Ga4Ir3Ru (Im-3m) / PET-OMAD-S (machine-learned potential) / bulk modulus: 218 GPa